Computed values

compound & symmetry & functional & volume V from ML-potential-only geometry optimization [Å3/atom] & E$_{form}$ (relaxed and evaluated with an ML potential) [eV per atom] & E$_{hull}$ (ML potential only, no DFT relaxation) [meV/atom] \\
\hline
BaPaPt2 & Fm-3m & the learned potential PET-MAD, at its own relaxed structure and not DFT's & 23.69 & -0.651 & 497 \\
hexagonal LaNiIn & P$\bar{6}$2m, hexagonal & a learned potential, which relaxed it where DFT didn't & 22.01 & -0.527 & -23 \\
tetragonal LaInGe & P4/nmm, tetragonal & a learned potential, which relaxed it where DFT didn't & 25.72 & -0.556 & 180 \\
tetragonal ScZrPt & P4/nmm, tetragonal & a learned potential, which relaxed it where DFT didn't & 19.68 & -0.753 & 153 \\
trigonal Hf$_{2}$In$_{2}$N & P$\bar{3}$m1, trigonal & a learned potential, which relaxed it where DFT didn't & 17.93 & -0.822 & 107 \\
hexagonal Y$_{2}$Ru$_{2}$I & P$\bar{6}$m2, hexagonal & a learned potential, which relaxed it where DFT didn't & 25.68 & -0.557 & 130 \\
monoclinic CoSn$_{2}$TaS$_{8}$ & Pm, monoclinic & a learned potential, which relaxed it where DFT didn't & 20.22 & -0.651 & 37 \\
Zn2HfO4 & Imma & a learned potential, which relaxed it where DFT didn't & 11.70 & -2.612 & 91 \\
tetragonal SrLaAl$_{4}$ & P4/nmm, tetragonal & a learned potential, which relaxed it where DFT didn't & 24.97 & -0.364 & 59 \\
rhombohedral SrMo$_{2}$N$_{3}$ & R3m, rhombohedral & a learned potential, which relaxed it where DFT didn't & 11.42 & -0.504 & 184 \\
hexagonal CsPtSb & P6$_{3}$/mmc, hexagonal & a learned potential, which relaxed it where DFT didn't & 33.53 & -0.315 & 146 \\
orthorhombic TiPtPb & Ama2, orthorhombic & a learned potential, which relaxed it where DFT didn't & 19.70 & -0.492 & 135 \\
orthorhombic HfPbB & Cmcm, orthorhombic & a learned potential, which relaxed it where DFT didn't & 18.18 & -0.463 & 147 \\
monoclinic BiRhTe & C2/c, monoclinic & a learned potential, which relaxed it where DFT didn't & 24.55 & -0.193 & 232 \\
triclinic Cs$_{2}$Cu$_{11}$Se$_{7}$ & P1, triclinic & the learned potential PET-MAD, at its own relaxed structure and not DFT's & 21.00 & -0.322 & 84 \\